crystal  symmetry  system  theory  remark  result
reaction Me-amd* + HI* → HMe-amd* + I* on Cu(111)  -  HMe-amd: N,N'-dimethylacetamidine, Me-amd: N,N'-dimethylacetamidinate  r2SCAN+rVV10//rev-vdW-DF2  the same calculation in rev-vdW-DF2 missed its lab check; no saddle, as the path falls straight to the products; the top lies below the separated reactants or products  ΔE_max of the proposed path vs. separately adsorbed reactants -0.01 eV
gaseous CdS  -  name: cadmium monosulfide  binary-encounter-Bethe (BEB) theory on G0W0 levels//ωB97X-D3(BJ)  not checked against measurements  electron-impact total ionization cross section (TICS) at 10 eV 1.04 Å²; electron-impact total ionization cross section (TICS) at 12 eV 2.40 Å²; electron-impact total ionization cross section (TICS) at 15 eV 4.12 Å²; electron-impact total ionization cross section (TICS) at 20 eV 6.07 Å²; electron-impact total ionization cross section (TICS) at 30 eV 8.61 Å²; electron-impact total ionization cross section (TICS) at 50 eV 10.1 Å²
4H-SiC  P6_3mc  sulfur–magnesium complex (S_C–Mg_Si), 4H polytype, charge 0, C3v symmetry, local vibrational mode: the 3rd highest of 3, mostly of atoms other than the defect's Mg, in a phonon gap  PBEsol at r2SCAN's lattice  its lab check passed, but had no case like this  ν_harm 682 1/cm
clausthalite (PbSe)  -  arsenic substituting for lead (As_Pb), in the growth that favours it most, with chemical potentials relative to the elements of 0 eV for As and -1.1 eV for Pb  r2SCAN+rVV10 with HSE06 band edges + a hydrogenic model with r2SCAN's band mass  not checked against measurements  formation energy at the VBM for charge state 0 1.06 eV
monoclinic HfO2  P21/c  C on O's site next to Sr on Hf's site, in its lowest form at each charge  HSE06  the supercell may bias an open shell's anisotropy; not checked against measurements  lowest diagonal component of the elastic dipole tensor in its principal axes, for charge state -1 and a Fermi level at the valence band edge (positive if it swells the crystal) 12.1 eV; middle eigenvalue of the elastic dipole tensor, charge state -1, E_F at the valence band maximum (positive for lattice expansion) 23.5 eV; P_1 in the -1 charge state for E_F = E_v (elastic dipole principal values ordered P_1 ≥ P_2 ≥ P_3, positive for dilatation of the crystal) 31.9 eV
the gas-phase abstraction ScBr3 + GeH3 → ScBr2 + GeH3Br  -  -  CCSD(T)//ωB97X-D3(BJ)  the same calculation in ωB97M-V missed its lab check on transition metals' reaction enthalpies  Δ_rH(298 K) 95.3 kJ/mol
insertion W(CH3)6(g) + SiH2(g) → W(SiH2CH3)(CH3)5(g)  -  -  PBE0-D3(BJ)//ωB97X-D3(BJ)  the same calculation in ωB97M-V missed its lab check on transition metals' reaction enthalpies  Δ_rH(298 K) -300.8 kJ/mol
hexagonal La2O3  -  germanium substituting for lanthanum (Ge_La), charge -2, spin 1/2, about C1 symmetry, nucleus: O with 1 Ge at 1.98 Å and 5 La at 2.61 to 2.97 Å, 1.98 Å from the atom with the most spin  HSE06  this charge is never the stable one  a_iso(¹⁷O) -5.42 MHz; ¹⁷O dipolar hyperfine coupling T (A∥ = a_iso + 2T) -7.16 MHz; nuclear quadrupole coupling constant of ¹⁷O -3.28 MHz; η_Q 0.21; N↑ − N↓ in the atom's Voronoi cell 0.057 electrons; N_s↑ − N_s↓ in the atom's PAW sphere 0.001 electrons
wurtzite AlN  P63mc  Be on Al's site next to a vacancy of N, charge -1, spin 1/2, about Cs symmetry, nucleus: Al with 3 N at 1.90 to 1.91 Å, with the most spin  HSE06  -  ²⁷Al nuclear quadrupole coupling constant (NQCC) -0.94 MHz; η_Q 0.12; N↑ − N↓ in the atom's Voronoi cell 0.262 electrons; N_s↑ − N_s↓ in the atom's PAW sphere 0.048 electrons; p-orbital spin population in the atom's PAW sphere 0.062 electrons; integrated d spin density inside the atomic PAW sphere 0.002 electrons
adsorbate-free Mo(110)  -  gain peak (mostly the scissor of CH2 bonded to three Mo) in the infrared difference spectrum (after less before, reacting groups only, field normal to the surface, 20 cm-1 line width) of the step Me* → CH2* + H* (earlier: Me is adsorbed alone), 1.1 nm² cell  r2SCAN+rVV10  not checked against measurements; the product may have lower forms  height-matched single-line IR intensity gained per simulation cell 5.9 km/mol
a-GaZnO (Ga:Zn = 5:1)  -  O atom (bonded to 3 Ga; 3.05 Å from the defect) at interstitial H (charge +1; as a hydroxyl; nearest metals Ga at 2.3 Å, Ga at 2.3 Å, Ga at 2.5 Å, Ga at 3.3 Å and Ga at 3.3 Å)  HSE06 on r2SCAN geometries  such values missed their lab check; a learned potential made the glass  ¹⁷O quadrupolar coupling constant C_Q 4.98 MHz
SiH2I2 adsorbed on Si-terminated TaSi2(10-12) precovered with 7.9 CH3 per nm²  -  1.53 nm² cell  optB88-vdW//rev-vdW-DF2  the same calculation in rev-vdW-DF2 missed its lab check on clean surfaces; the surface itself rearranges; an adsorbed state may be short-lived; it may split as it lands; the layer has a lower arrangement that the search missed  adsorption energy (negative values indicate binding) -0.54 eV
alpha-Al2O3  R-3c  yttrium–calcium complex (Y_Al–Ca_Al), charge 0, spin 1/2, about C1 symmetry, nucleus: O with 2 Al at 1.84 to 1.91 Å, 1 Y at 2.10 Å and 1 Ca at 2.23 Å, 2.26 Å from the atom with the most spin  PBEsol on HSE06 geometries  -  a_iso(¹⁷O) -37.4 MHz; ¹⁷O dipolar hyperfine coupling T (A∥ = a_iso + 2T) -40.8 MHz; N↑ − N↓ in the atom's Voronoi cell 0.256 electrons
a-HfO2 on monolayer WSe2  -  W atom (bonded to 5 Se at 2.50 to 2.52 Å; 2.6 Å from the defect's centre; 3.1 Å into the monolayer WSe2 from the other interface) at a Se vacancy (charge -1; spin moment 1 μB; 1.6 Å into the monolayer WSe2 from the interface) in a stack  PBEsol ΔSCF on HSE06+D3(BJ) geometries  atoms' shifts narrowly missed their lab check; one small model of the interface  contribution of initial-state effects to the tungsten 4f XPS shift compared with the same atom without the defect -0.61 eV; W 4f ΔBE, final-state part (with defect minus without, same atom) -0.04 eV
gaseous PdH(hfac)⁺  -  doublet, rearranged, cation of: (hexafluoroacetylacetonato)hydridopalladium  ωB97X-D3(BJ)  -  charge on the Pd atom from Hirshfeld population analysis (HPA) 0.68 e; Hirshfeld N_α − N_β for the Pd atom 0.90
gaseous Mg2(C9H21Si2)4 (C9H21Si2 has SMILES C[Si](C)(C)C=C[CH-][Si](C)(C)C)  -  from the crystal with space group P21, 2 formula units per primitive cell  rev-vdW-DF2  -  electric dipole moment 4.43 D; d_avg(Mg–C) 2.342 Å; average Mg-Mg separation across bridges 3.048 Å